Task: estimate the OFR2 result for RuAuNi4Si6 [Pmm2].
Answer: average volume per atom 12.4 A^3/atom

Task: estimate the TM result for W3Zn3O8 [R-3m] (remark: doubtful: it includes the strain energy of another functional's geometry).
Answer: heat of formation -1.47 eV/atom